First-principles data

formula, space group, theory, mean distance between the phosphorus site and the 6 closest atoms [Å]
PAsTe3, "P21/m, No. 11", DFT-r2SCAN, 2.848
Bi3PS3Te3, Pm, r2SCAN+rVV10, 2.768
Pb4PSbBr2, "P2/m, No. 10", DFT-r2SCAN, 2.945